Computed values

## La4Se3S (Pm-3m, No. 221)
rev-vdW-DF2 results
bulk modulus: 76 GPa

## BC8 Si
SCC-DFTB (tight binding) results
bulk modulus: 101 GPa
measured: bulk modulus = 117 GPa (Si-III (bc8), pressure derivative fixed at 5, compression)